crystal; space group; case; functional; remark; result
Si(100)-(2×1), with one H on each dimer atom; -; "band of the bend of SiH bonded to three Si (the higher in wavenumber of 2 such; one mode per cell) at the reacting site after the step Si-H* + Ir(acac)3 → Si-Ir(acac)2* + Hacac, 1.2 nm² cell"; DFT-PBEsol; the product may have lower forms; harmonic wavenumber 639 cm-1
hydroxylated monoclinic HfO2(-111), with 2.3 terminal OH and 2.3 bridging OH per nm²; -; band of the Si-O stretch of O bonded to Hf and Si (one mode per cell) at the reacting site after the step O-H* + Si(nPr)Cl3 → O-Si(nPr)Cl2* + HCl, 1.3 nm² cell; DFT-PBEsol; "such values missed their lab check in r2SCAN+rVV10; the product may have lower forms"; harmonic wavenumber 872 cm-1
Mg-Ge co-doped wurtzite AlN with 8.33% Mg and 8.33% Ge on the cation sites; -; unstressed, disorder represented by a single Al40Mg4Ge4N48 quasirandom cell; r2SCAN+rVV10; -; mean Bader charge of Ge 2.06 e
alpha-aluminum(III) oxide; R-3c; tellurium substitutional on oxygen (TeO), total magnetic moment 0 μB for q = 0 and 1 μB for q = -1; DFT (r2SCAN); "one charge is never the lowest (negative U); one charge would lose its carrier to a band"; "mass-weighted displacement ΔQ between the charge states (0/-1) 6.86 amu^½ Å; largest displacement of an atom between the charge states (0/-1) 0.82 Å"
Ca-Zr co-doped wurtzite AlN with 16.7% Ca and 16.7% Zr on the cation sites; -; (0001) film, in-plane biaxial strain -1%, a single quasi-random Al32Ca8Zr8N48 configuration; r2SCAN+rVV10; -; mean internal parameter u 0.3855
the reaction SiH(CH3)3* → SiH(CH3)2* + CH3* on Ru(0001) precovered with 5.9 CH3 per nm²; -; 1.02 nm² cell; harmonic transition-state theory on rev-vdW-DF2; "this method missed its lab check on clean surfaces' barriers; any barrier to entering the layer is left out; only an estimate, as no saddle converged; may be too fast, as any rise to the separated fragments isn't counted"; log10 of the reaction probability per collision from the gas (300 °C, if the layer doesn't block it) -6.4
the reaction BH2* → BH* + H* on Rh(100); -; -; RPBE//rev-vdW-DF2; not checked against measurements; reaction energy (each species adsorbed separately) -0.21 eV
am-SiO2 with a surface concentration of 4.1 Si-CH3 moieties per nm²; -; N atom (bonded to O and Si of the surface) of adsorbed atomic N, coverage = 0.69/nm2; r2SCAN ΔSCF on r2SCAN+rVV10 geometries; "not checked against measurements; one small patch, and a learned potential made the glass; at best metastable, as a reacted form is lower; a bond of the surface opens; about the mean of a spin-split line"; initial-state part of the N 1s shift (relative to N bonded to 3 H in gaseous NH3) 1.58 eV
V_Ga near the interface of Al2SiO5 with the (0001) face of GaN; -; 3.5 Å inside GaN from its Ga-polar (0001) interface with Al2SiO5 (interface 1), bonded to 4 N; hybrid DFT (HSE06); "one site in one model; the defect moves or rebonds away from this site"; "net spin moment (charge state +2) 1 μB; shortest distance across the vacancy, N-N (charge state +2) 1.45 Å; largest Hirshfeld spin of one atom, on N (charge state +2) 0.61 μB"
wurtzite AlN; P63mc; Ir on Al's site, net spin 2 μB at charge -2 and 1 μB at charge -3, in a metastable form at charge -3; DD-r2SCAN; such values missed their lab check; "vertical emission energy if radiative (electron capture at charge -2) 0.11 eV; vertical photoionization energy (electron release from charge -3) 1.82 eV; vertical emission energy if radiative (hole capture at charge -3) 4.83 eV; vertical photoionization energy (hole release from charge -2) 6.54 eV"
interstitial O near the interface of SiO2 on the polar faces of 4H-SiC (model 3); -; 2.8 Å into the amorphous SiO2 from interface 1, the Si face, (0001), of 4H-SiC against SiO2, bonded to 2 Si at charge 0, bonded to 2 Si at charge -2; hybrid DFT (HSE06); one site in one model; "net spin moment (charge state -1) 1 μB; length of the O atom's shortest bond, to Si (charge state -1) 1.584 Å; intrinsic atomic orbital (IAO) charge of the O atom (charge state -1) -0.90 e; largest Hirshfeld spin of one atom, on O (charge state -1) 0.87 μB"
β-Ga2O3; C2/m; K on Ga's site, charge +1, spin 3/2, on the Ga site with 4 O at a mean 1.84 Å, about C1 symmetry, nucleus: O with 3 Ga at 1.86 to 2.05 Å, 5.41 Å from the atom with the most spin; PBEsol on HSE06 geometries; a lower, rearranged state exists; "isotropic ¹⁷O hyperfine coupling a -13.1 MHz; axial ¹⁷O hyperfine coupling b (A∥ = a + 2b) -13.7 MHz; quadrupole coupling eQVzz/h of ¹⁷O 1.16 MHz; net spin on the atom (in its Voronoi cell) 0.258 electrons"
HfZrO4; Pc; W on Hf's site next to a vacancy of O, polar orthorhombic phase, Hf and Zr in alternate (001) planes, charge 0, spin 1, on the O site with 2 Hf and 2 Zr at a mean 2.19 Å, about C1 symmetry, nucleus: Zr with 7 O at 2.04 to 2.29 Å, 3.46 Å from the atom with the most spin; PBEsol on HSE06 geometries; not checked against measurements; quadrupole coupling eQVzz/h of ⁹¹Zr -21.2 MHz
amorphous 3:1:1 indium-gallium-zinc oxide; -; "Zn atom (bonded to 4 O; 3.66 Å from the defect) at an O vacancy (charge 0; the missing O was bonded to 2 In and 2 Zn; nearest metals Zn at 1.6 Å, Zn at 1.8 Å, In at 1.8 Å, In at 2.5 Å and Zn at 3.7 Å)"; DFT (r2SCAN); "such values missed their lab check; a learned potential made the glass"; "quadrupole coupling C_Q of ⁶⁷Zn -30.5 MHz; field-gradient asymmetry η 0.12"
amorphous In-Ga-Zn oxide (In:Ga:Zn = 5:1:6); -; "O atom (bonded to 3 In and 1 Zn; 3.99 Å from the defect) at interstitial H (charge -1; as H on metal; nearest metals In at 1.9 Å, In at 2.1 Å, Zn at 2.7 Å, Zn at 2.9 Å and In at 3.1 Å)"; HSE06 on r2SCAN geometries; "such values missed their lab check; a learned potential made the glass; usually not the lowest form at this charge"; quadrupole coupling C_Q of ¹⁷O -3.31 MHz
gas-phase ligand exchange MgCp2 + Al(CH3)3 → Mg(CH3)Cp + Al(CH3)2Cp; -; -; collision-limit rate theory on PBE0-D3(BJ)//ωB97X-D3(BJ); "not checked against measurements; no saddle was found, and the real rate may be far lower; one step's saddle wasn't found in DFT"; "log10 of an upper bound on the rate constant in cm³ molecule⁻¹ s⁻¹ (100 °C, high-pressure limit) -19.3; log10 of an upper bound on the rate constant in cm³ molecule⁻¹ s⁻¹ (200 °C, high-pressure limit) -17.0; log10 of an upper bound on the rate constant in cm³ molecule⁻¹ s⁻¹ (300 °C, high-pressure limit) -15.5; log10 of an upper bound on the rate constant in cm³ molecule⁻¹ s⁻¹ (400 °C, high-pressure limit) -14.4"